With r2SCAN+rVV10, we obtain for LiLaSb (P6_3/mmc, hexagonal) a bulk modulus B_0 of 54 GPa.
Calculations on the (112) surface of Ni3Zn (I4/mmm) with r²SCAN yield a workfunction of 4.86 eV.
Calculations on Rb2CuVS4 (Fddd, orthorhombic) with r²SCAN yield a calculated E_g (direct) of 1.73 eV.
Calculations on the (110) surface of Rh2Ga5 (C2/c) with r²SCAN yield a surface energy per unit area of 1.03 J/m².
Calculations on La3Pd4Ge4 (Immm) with r²SCAN yield a crystallographic density D_x of 7.99 g/cc, a ΔE vs. competing phases of -2 meV per atom, a cohesion energy of 4.94 eV per atom and a density of states at the Fermi energy of 0.64 per eV per atom.
With HSE, we obtain for LiTlTi4(PO4)6 (R-3, rhombohedral) a net magnetic moment μ of 0.00 μ_B/atom.
With r²SCAN, we obtain for the (010) facet of Ge5Te6 (C2, monoclinic) a surface energy per unit area of 0.12 J/m².
Calculations on SnTe5 (P-3m1, trigonal) with r2SCAN+rVV10 yield a V/N of 32.4 Å^3/atom.
With a search for surface states (r2SCAN+rVV10), we obtain for Ag2ZnSnTeS3 (Cm, monoclinic) (remark: may differ on a face or cut of like energy; a learned potential puts a cut that couldn't be used 0.09 J/m² lower; a narrow gap among heavy atoms, without spin-orbit coupling) a calculated energy range of the band gap covered by surface states of 0.33 eV.
With r²SCAN, we obtain for the (311) facet of CaNi2F6 (Pbcn, orthorhombic) an ionization potential of 6.56 eV.
Calculations on the (01-12) facet of 3R-YCuO2 with the study of adsorption in HSE06 (starting from r2SCAN's structures) yield a H adsorption energy (HSE06) of 1.05 eV.
Calculations on Cu2InBSe4 (I-42m) with r²SCAN yield a calculated band gap of 0.13 eV.
Calculations on NdBiO2Cl2 (P4/nmm) with r2SCAN+rVV10 yield a V/N of 18.4 Å^3/atom.
With the study of a defect (r2SCAN, against HSE06's band edges, with one trapped carrier's self-interaction removed), we obtain for the point defect Y_Si in strontium metasilicate (SrSiO3) (Pm-3m, cubic) a defect formation enthalpy at mid-gap E_F under the growth conditions most favourable to the defect of 0.95 eV.
With r²SCAN, we obtain for SrMg9Al3 (C2/m, monoclinic) a net magnetic moment μ of 0.00 μ_B/atom.
Calculations on Ga2VO4 (Imma, orthorhombic) with r2SCAN+U yield a G of 83 GPa and a Young modulus of 219 GPa.
With r2SCAN+rVV10, we obtain for the (110) facet of calcium metaniobate (CaNb2O6) (Fm-3m, cubic) (remark: about 1.3 eV less on a face of like energy; a learned potential puts a cut that couldn't be used 0.21 J/m² lower; the crystal distorts in a learned potential) an electron affinity χ from a semilocal functional of 5.32 eV and a semi-local DFT ionization potential (IP) of 7.29 eV.
With r2SCAN+U ΔSCF, scaled to measurement, we obtain for Rb2KYF6 (P2_1/c, monoclinic) an est. first 4f-to-5d transition energy of Ce(III) in absorption of 3.94 eV.
Calculations on Sr2Mg16Ga (R3m) with r²SCAN yield a V/N of 25.2 Å^3/atom.
With r²SCAN, we obtain for Hf15TiO32 (Cm) a V/N of 9.8 Å^3/atom.
Calculations on Ba8Sr23CaO32 (P4/mmm) with PBE0 yield a formation enthalpy of -2.70 eV per atom.
With r²SCAN, we obtain for the (110) facet of Y2GaGe2 (Immm, orthorhombic) a surface energy per unit area of 0.97 J/m².
Calculations on BaRhBi2 (Cmcm, orthorhombic) with r2SCAN+rVV10 yield a formation enthalpy of -0.68 eV per atom.
With r2SCAN+rVV10, we obtain for Ag2GaAlSe4 (I-4, tetragonal) a lowest antisite pair formation energy of -0.02 eV.
With r²SCAN, we obtain for La2Rh4P3 (I-4m2, tetragonal) a V/N of 17.9 Å^3/atom.
Calculations on the (11-1) facet of Mn5Si (C2/m, monoclinic) with r²SCAN yield a surface energy per unit area of 1.76 J/m².
With r2SCANh, we obtain for NaAlTe2 (I4/mcm, tetragonal) a V/N of 29.3 Å^3/atom.
Calculations on Mn5Ga3 (Cmmm, orthorhombic) with r²SCAN yield an average energy of a set of vacancies of 1.15 eV.
With r²SCAN, we obtain for Ni15Si24Bi (P3m1) a crystallographic density D_x of 5.45 g/cc, a ΔE vs. competing phases of 114 meV per atom, a cohesion energy of 4.87 eV per atom and a density of states at the Fermi energy of 0.22 per eV per atom.
With r²SCAN, we obtain for Ho2NiIn (P4/mmm, tetragonal) a V/N of 22.1 Å^3/atom.
With r²SCAN, we obtain for Ba3Ag3Cd2 (Cmcm, orthorhombic) a V/N of 31.8 Å^3/atom.
Calculations on BiIn24Al7N32 (P1, triclinic) with r2SCANh yield a calculated band gap of 1.06 eV.